mBEEF run on B2 PdCu (Pm-3m), Hf substituting for Pd, 1 in 16 (remark: doubtful: the average over energy may be far from the value at the Fermi level itself, and can even change the other way) finished: density of states within about 0.4 eV of the Fermi level = 0.424 states/eV per atom
GGA-PBEsol run on Nb6InS8 (P3), neutral S-on-Nb antisite (site 1 of 2), 30-atom cell finished: density of states within about 0.4 eV of the Fermi level = 0.345 states/eV per atom
r²SCAN+D3(BJ)-ATM run on Al2 C3 Nb2 Ti3 (R3̄m) finished: density of states within about 0.4 eV of the Fermi level = 0.333 states/eV per atom
GGA-PBEsol run on Mg1 Pd14 Ti1 (P4/mmm), neutral Mg-on-Pd antisite (site 2 of 5), 32-atom supercell (remark: doubtful: the average over energy may be far from the value at the Fermi level itself, and can even change the other way) finished: density of states within about 0.4 eV of the Fermi level = 0.981 states/eV per atom
HSE run on Hf3 O1 Zr1 (P1), neutral native O interstitial, 30-atom supercell finished: density of states within about 0.4 eV of the Fermi level = 0.389 states/eV per atom
BEEF-vdW run on C2 S1 V4 Zn1 (P6̄m2), neutral C-on-S antisite, 32-atom supercell finished: density of states within about 0.4 eV of the Fermi level = 0.578 states/eV per atom
r²SCAN+rVV10+SOC run on As1 La4 Te3 (I4/mmm), Te-site Cl (site 1 of 2), 16.7% Cl substitution finished: density of states within about 0.4 eV of the Fermi level = 0.589 states/eV per atom
DFT-LDA run on Pu1 Si2 (P6/mmm), neutral missing Si atom, 36-atom supercell (remark: not the ground state) finished: density of states within about 0.4 eV of the Fermi level = 2.054 states/eV per atom, spin polarisation near the Fermi level = 72.41 %, largest spin moment on one atom = 4.689 μB